Computed values

* P substituting for Ru at the Σ5 (310)[001] symmetric tilt grain boundary in CsCl-type RuAl, 1.18 solute atoms per nm²: r²SCAN shortest P-Ru contact 2.25 angstrom, shortest P-Al contact 2.38 angstrom, Bader partial charge on the P solute -0.78 e, expansion normal to the boundary relative to the clean boundary 0.06 angstrom
* P at the (10-12)[1-210] symmetric tilt grain boundary in hcp Ru, substituting for Ru, 1.46 solute atoms per nm²: r²SCAN shortest P-Ru contact 2.47 angstrom, Bader partial charge on the P solute -0.32 e, expansion normal to the boundary relative to the clean boundary -0.06 angstrom